Calculated properties

Calculations on germanium(II) telluride [#62] with r2SCAN yield a phonon-induced slope of Eg(T) at room temperature without thermal expansion of 0.02 meV/K, an electron-phonon zero-point renormalization of the band gap (fixed lattice) of -16 meV and an electron-phonon renormalization of the band gap at room temperature (fixed lattice) of -4 meV.

With r2SCAN, we obtain for SrNb8O14 [Pbam] (remark: without LO-TO splitting) a highest Γ-point phonon frequency of 749 cm^-1.

With r²SCAN with spin–orbit coupling, we obtain for n-type carriers in cubic rubidium trifluorocadmate [#221] a peak relaxation-time-normalized power factor at room temperature of 2.8 ×10¹⁰ W/(m K² s), a peak relaxation-time-normalized power factor at 600 K of 7.8 ×10¹⁰ W/(m K² s) and a peak relaxation-time-normalized power factor at 900 K of 14 ×10¹⁰ W/(m K² s).

With r²SCAN+U, we obtain for sodium iron(II) phosphate [#62] (600 K) a κL along a of 1.6 W/mK, a κph ∥ b of 2.5 W/mK and a lattice thermal conductivity along the c axis of 2.0 W/mK.